Computed values

rutile SnO2 (P42/mnm), Ca on Sn's site; HSE (remark: another spin is within 0.1 eV); total magnetic moment in charge state +1: 3 μB